Computed values

crystal	case	theory	remark	result
β-Si₃N₄(0001) passivated by 6.0 NH₂ and 6.0 NH per nm²	etch step (*N)2(*NH)SiF + MeOH(g) → (*N)2SiF(OCH3)···*NH2 (MeOH adding across the Si-N back bond (to *NH)), surface area of 1.50 nm² per cell	ωB97M-V//r²SCAN+rVV10	r2SCAN+rVV10 missed its lab check on barriers	intrinsic barrier from the adsorbed state 2.03 eV; transition-state energy relative to the separated reactants 1.55 eV; activation energy of the reverse reaction 0.89 eV
amorphous SiO₂ surface bearing 4.1 Si-CH₃ groups per square nanometer	etch step (*O)2Si(CH3)2 + HCl(g) → (*O)2SiCl(CH3) + CH4(g) (HCl replacing CH3), attack on the 1.84 Å bond of the Si with pre-reaction bonds to O (1.64, 1.65 Å) and C (1.84, 1.85 Å), in a cell of 1.45 nm²	HSE06-D3(BJ)//r²SCAN+rVV10 with a ωB97M-V cluster correction	r2SCAN+rVV10 missed its lab check on barriers; may include the release of crowding strain; one patch of a glass that a learned potential made; one site of one small amorphous model	ΔE‡ relative to the adsorbed reactants 1.92 eV; transition-state energy relative to the separated reactants 1.62 eV; reverse activation barrier with respect to the adsorbed final state 3.14 eV
In₀.₂₅Ga₀.₇₅N(0001) with co-adsorbed H on surrounding sites	reaction NH3(g) + CH3* → NH2* + CH4(g) (exchange with a surface group; the molecule's H atom bonds to the surface group's C atom, and the rest of the molecule stays on the surface) at a surface Ga atom, 3/4 ML H, with an H-terminated Ga neighbour, 1.11 nm² supercell	rev-vdW-DF2//r²SCAN+rVV10	not checked against measurements; one random arrangement of the alloy	forward reaction barrier from the adsorbed state 1.41 eV; transition-state energy relative to the separated reactants -0.14 eV; Eb,rev referenced to the adsorbed products 0.43 eV
six-coordinate site of α-AlF₃(011̄2)	ligand transfer F* + Si(CH3)4 → CH3* + SiF(CH3)3, which hands CH3 to a top Al atom (originally bonded to 6 F), surface area of 1.92 nm² per cell	r²SCAN+rVV10	this method missed its lab check on barriers; a lower path may exist	intrinsic barrier from the adsorbed state 2.41 eV; transition-state energy relative to the separated reactants 1.47 eV; reverse barrier height referenced to the adsorbed products 1.31 eV
amorphous InGaZnO₄ with 6.9×10¹⁴ OH/cm²	reaction O-H* + Si2Cl6 → O-Si(SiCl3)Cl2* + HCl (first ligand exchange; SiCl3 = trichlorosilyl), A = 1.16 nm² per surface cell	rev-vdW-DF2//r²SCAN+rVV10	r2SCAN+rVV10 missed its lab check on barriers; a barrierless path may exist; a more strongly bound state lies off this path; one patch of a glass that a learned potential made	forward reaction barrier from the adsorbed state 0.27 eV; overall energy barrier including desorption (largest rise from any state to a later one) 0.38 eV
amorphous Al2O3 with 7.2 OH per nm²	reaction C5H15N2OSi* + H* → C5H16N2OSi at a full inhibitor layer of tris(dimethylamino)(methyl)silane (bound by SiMe(NMe2)3 + H* → SiC5H15N2* + C2H7N; 1.8 per nm²), 1.11 nm² cell	r²SCAN+rVV10	this method missed its lab check on layers' densities and losses; one patch of a glass that a learned potential made; the slab has a lower form	Ea 0.77 eV; E_rxn, adsorbed final state 0.68 eV; reaction energy to the separated products 1.91 eV; ΔE_des (gaseous product) 1.23 eV
clean germanium (001) surface with a 2×1 reconstruction	reaction PH3(g) → PH2* + H* (dissociative adsorption; PH2 goes to the Ge atom and H to the Sn atom) at neighbouring atoms of two dimers in one row (bare Ge and bare Sn), A = 2.56 nm² per surface cell	HSE06-D3(BJ)//r²SCAN+rVV10	r2SCAN+rVV10 missed its lab check on barriers	forward reaction barrier from the adsorbed state 0.95 eV; transition-state energy relative to the separated reactants -0.17 eV; activation energy of the reverse reaction 0.81 eV
4H-SiC(0001) slab whose top-layer Si atoms are each capped with a single H	etch step (*C)3SiH + I(g) → (*C)3Si• + HI(g) (I• taking H), simulation cell of 0.98 nm²	RPBE//r²SCAN+rVV10	r2SCAN+rVV10 missed its lab check on barriers; no saddle was found; on the hexagonally stacked one of this polytype's two terraces; semilocal DFT tends to lower or remove radicals' barriers	ΔE‡ relative to the adsorbed reactants 0.49 eV
otherwise clean GaAs(110) surface	reaction CH3* + H* → CH4(g) (recombinative desorption) at two bonded surface atoms (Ga-CH3 and As-H), A = 1.35 nm² per surface cell	r²SCAN+rVV10	this method missed its lab check on barriers; a higher saddle may lie on the way	Ea 1.54 eV; Eb,rev referenced to the adsorbed products 1.87 eV
Si(001)-2×1, otherwise covered with H, at +3.0% in-plane strain	reaction Cl* + H* → HCl(g) (recombinative desorption) at the two atoms of one dimer (Si-Cl and Si-H), A = 2.51 nm² per surface cell	HSE06-D3(BJ)//r²SCAN+rVV10 with a ωB97M-V cluster correction	r2SCAN+rVV10 missed its lab check on barriers; no saddle was found	Ea 3.09 eV
Si(001)-(2×1):H surface, apart from the reacting sites	reaction SiH3CH3(g) → SiH3* + CH3* (dissociative adsorption; SiH3 goes to the Ge atom and CH3 to the Si atom) at neighbouring atoms of two dimers in one row (bare Si and bare Ge), A = 2.36 nm² per surface cell	r²SCAN+rVV10	this method missed its lab check on barriers	forward reaction barrier from the adsorbed state 1.11 eV; transition-state energy relative to the separated reactants 0.61 eV; activation energy of the reverse reaction 2.93 eV
bare (0001) face of ruthenium	reaction Ti(NMe2)4 → Ti(NMe2)3* + NMe2* (Ti(NMe2)4 = tetrakis(dimethylamido)titanium), A = 1.01 nm² per cell	optB88-vdW//r²SCAN+rVV10	r2SCAN+rVV10 missed its lab check on barriers; crowded by its periodic images	transition-state energy relative to the adsorbed state 0.70 eV